crystal, system, method, work function φ [eV]
(100) η2-AlCu surface, slab thickness = 18.9 Å, PBE, 3.95